Calculated properties

We ran PET-OMAD-S (machine-learned potential) on Mo1 Pt1 Si4 Ti2 (space group Pm, #6) (+3% (001) biaxial strain, out-of-plane dimension fixed) and found that its elastic strain energy is 31.27 meV atom⁻¹ and its mean in-plane stress (negative in compression) is 10.84 GPa.